Simulation summary

1. the gas-phase ion-pair formation e⁻ + GaCl2(SMe) → GaCl(SMe)⁺ + Cl⁻ + e⁻: B2GP-PLYP-D3(BJ)//ωB97X-D3(BJ) (remark: not checked against measurements) thermodynamic energy threshold E_thr at 0 K 8.03 eV
2. gas-phase electron-impact dissociative ionization V(SH) + e⁻ → SH⁺ + V + 2e⁻: r2SCAN-D4//ωB97X-D3(BJ) (remark: not checked against measurements; a ground state's spin is unsure) thermodynamic energy threshold E_thr at 0 K 14.19 eV
3. the gas-phase dissociative electron attachment e⁻ + MnI(CO)2 → Mn(CO)2⁻ + I: r2SCAN-D4//ωB97X-D3(BJ) (remark: not checked against measurements; a ground state's spin is unsure) thermodynamic energy threshold E_thr at 0 K 1.90 eV
4. gas-phase ion-pair formation e⁻ + Pt(cod) → Pt⁻ + cod⁺ + e⁻, cod: 1,5-cyclooctadiene: PBE0-D3(BJ)//ωB97X-D3(BJ) (remark: not checked against measurements) thermodynamic energy threshold E_thr at 0 K 8.96 eV
5. dissociative electron attachment to gas-phase Ga(OAc)2 forming OAc⁻ and Ga(OAc): PBE0-D3(BJ)//ωB97X-D3(BJ) (remark: not checked against measurements) thermodynamic energy threshold E_thr at 0 K -0.81 eV
6. gas-phase dissociative electron attachment e⁻ + Nb(OMe)3 → Nb(OMe)2 + OCH3⁻: ωB97M-V//ωB97X-D3(BJ) (remark: not checked against measurements) thermodynamic energy threshold E_thr at 0 K 2.69 eV
7. the gas-phase ion-pair formation e⁻ + Ir(C5Me5)(C2H4) → Ir(C2H4)⁺ + C5Me5⁻ + e⁻: B2GP-PLYP-D3(BJ)//ωB97X-D3(BJ) (remark: not checked against measurements) thermodynamic energy threshold E_thr at 0 K 10.74 eV
8. gas-phase DEA channel MoO(NH2) + e⁻ → MoO⁻ + NH2: CCSD(T)//ωB97X-D3(BJ) (remark: not checked against measurements; some of this molecule's thresholds have a large triples correction; a ground state's spin is unsure) thermodynamic energy threshold E_thr at 0 K 2.81 eV
9. gas-phase ion-pair formation e⁻ + MoCl5(NHtBu) → MoCl4(NHtBu)⁺ + Cl⁻ + e⁻: PBE0-D3(BJ)//ωB97X-D3(BJ) (remark: not checked against measurements; the neutral has a lower form) thermodynamic energy threshold E_thr at 0 K 6.07 eV
10. gas-phase ion-pair formation e⁻ + GeCl2(OEt) → GeCl2⁻ + OEt⁺ (rearranged) + e⁻: B2GP-PLYP-D3(BJ)//ωB97X-D3(BJ) (remark: not checked against measurements) thermodynamic energy threshold E_thr at 0 K 6.63 eV
11. electron-induced loss of a singly charged bromine cation from gas-phase TaClBr leaving neutral TaCl and 2 free electrons: ωB97M-V//ωB97X-D3(BJ) (remark: not checked against measurements; includes a large, rough spin-orbit shift; a ground state's spin is unsure) thermodynamic energy threshold E_thr at 0 K 15.87 eV
12. electron-impact cracking of Lu(OH)2 gas to Lu(OH)⁺ + OH + 2e⁻: ωB97M-V//ωB97X-D3(BJ) (remark: not checked against measurements) thermodynamic energy threshold E_thr at 0 K 11.13 eV
13. gas-phase dissociative electron attachment e⁻ + SiH2(NCMe) → SiH(NCMe) + H⁻, NCMe: acetonitrile: ωB97M-V//ωB97X-D3(BJ) (remark: not checked against measurements) thermodynamic energy threshold E_thr at 0 K 2.41 eV
14. dissociative electron attachment to gas-phase TeH(CF3) yielding H⁻ and Te(CF3): r2SCAN-D4//ωB97X-D3(BJ) (remark: not checked against measurements) thermodynamic energy threshold E_thr at 0 K 2.03 eV
15. the gas-phase dissociative ionization e⁻ + Si(NEt2)(OMe)2 → Si(OMe)2⁺ + NEt2 + 2 e⁻: PBE0-D3(BJ)//ωB97X-D3(BJ) (remark: not checked against measurements) thermodynamic energy threshold E_thr at 0 K 10.35 eV
16. gas-phase dissociative ionization e⁻ + Si(OH)2(OMe)2 → Si(OH)(OMe)2 + OH⁺ + 2 e⁻: B2GP-PLYP-D3(BJ)//ωB97X-D3(BJ) (remark: not checked against measurements) thermodynamic energy threshold E_thr at 0 K 18.76 eV